First-principles data

We ran DFT-r2SCAN on Ir₂CoLa₈ (C2/m) and found that its total magnetic moment per atom is 0.00 μB per atom.
When RuUSb₂ (P4/nmm) is calculated with DFT-r2SCAN, the total magnetic moment per atom is 0.00 μB per atom.
We ran DFT-r2SCAN on Ga₂Cu₄MnMg (P4/mmm) and found that its total magnetic moment per atom is 0.51 μB per atom.
When Y3CrSe6 (Pnnm) is calculated with DFT-r2SCAN, the total magnetic moment per atom is 0.30 μB per atom.
When Y3Co4 (Immm) is calculated with DFT-r2SCAN, the total magnetic moment per atom is 0.00 μB per atom.
When ZrPuRb₂Se₄ (P2/m) is calculated with r2SCAN+rVV10, the total magnetic moment per atom is 0.00 μB per atom.
When K4NaCd3F12 (Im-3m) is calculated with DFT-r2SCAN, the total magnetic moment per atom is 0.05 μB per atom.
We ran DFT-r2SCAN on Cr3Ni12Ga (P4/mmm) and found that its total magnetic moment per atom is 0.36 μB per atom.
We ran DFT-r2SCAN on Zn₃Mn₄Mo₂C₃ (C2/c) and found that its total magnetic moment per atom is 0.00 μB per atom.
When Cu₅Bi₂B₄O₁₄ (P1̄) is calculated with DFT-r2SCAN, the total magnetic moment per atom is 0.04 μB per atom.
We ran DFT-r2SCAN on Ga₃VTi₄ (I4/mcm) and found that its total magnetic moment per atom is 0.30 μB per atom.
When HfU₃K₄S₈ (R3̄m) is calculated with r2SCAN+rVV10, the total magnetic moment per atom is 0.00 μB per atom.
We ran r2SCAN+rVV10 on PuRaS₃ (Pnma) and found that its total magnetic moment per atom is 0.80 μB per atom.
We ran DFT-r2SCAN on CrZn2Al (P4/mmm) and found that its total magnetic moment per atom is 0.00 μB per atom.
When Ir₄Fe₃ (I4/mmm) is calculated with DFT-r2SCAN, the total magnetic moment per atom is 0.40 μB per atom.
We ran DFT-r2SCAN on RuO₂ (ruthenium dioxide) (C2/m) and found that its total magnetic moment per atom is 0.00 μB per atom.
When Pd₂TaTi₃ (P4/mmm) is calculated with DFT-r2SCAN, the total magnetic moment per atom is 0.00 μB per atom.
We ran DFT-r2SCAN on MnSc₂Si₂ (C2/m) and found that its total magnetic moment per atom is 0.00 μB per atom.
When TlRuHF₆ (P1) is calculated with DFT-r2SCAN, the total magnetic moment per atom is 0.00 μB per atom.
We ran DFT-r2SCAN on Au₃HfMg₂ (P4/mmm) and found that its total magnetic moment per atom is 0.00 μB per atom.
We ran DFT-r2SCAN on RuPbTeO₆ (P312) and found that its total magnetic moment per atom is 0.00 μB per atom.
When MoZr₂B₆ (P6/mmm) is calculated with DFT-r2SCAN, the total magnetic moment per atom is 0.07 μB per atom.
We ran DFT-r2SCAN on RuCo₃Sc₄ (P4/mmm) and found that its total magnetic moment per atom is 0.00 μB per atom.
We ran r2SCAN+rVV10 on TiCrS₄ (P2/m) and found that its total magnetic moment per atom is 0.37 μB per atom.